Calculations on MgZrIrMn (F4̄3m) with HSE06 hybrid DFT yield a calculated band gap of 0.0 eV.

Calculations on BeAl2Te4 (I-4) with r2SCAN+rVV10 (remark: doubtful) yield an electron effective mass of 1.67 electron masses.